DFT results

P3 Sn4 (#166) by rev-vdW-DF2 → volume per atom 24 A^3/atom
(001)-oriented B1 Nd2 Pd4 Rh2 surface (#123) by DFT (r2SCAN) → surface energy per unit area 1.7 J/m2
tetradymite-type Bi2Te2Se, temperature: 600, carriers: holes, doping: 19 by AMSET, without screening, in r2SCAN with spin-orbit coupling → S (AMSET, p = 10¹⁹ cm⁻³, T = 600 K) 66 μV/K
(11-22)-oriented Ir3 Ni2 Tb1 surface (#191), no spin by DFT (r2SCAN) → surface energy per unit area 2.4 J/m2